DFT results

Calculations on the titanium niobium carbide TiNb3C4 in Cmmm with PBEsol yield a ρ_ph(300 K) along the most conductive axis of 17.40 μΩ-cm, a ratio of the largest to the smallest principal resistivity of 1.02, an electron-phonon resistivity at 77 K in the Ziman approximation of 1.43 μΩ-cm, a temperature coefficient of resistivity (TCR) due to electron-phonon scattering at 300 K of 0.449 % per K, an electron momentum relaxation time at 300 K (Drude model) of 6.8 fs and a plasma frequency (PBEsol) of 6.41 eV.
With r²SCAN+rVV10, we obtain for BaTe2O6 in Cmcm a calculated E_g^dir of 2.91 eV.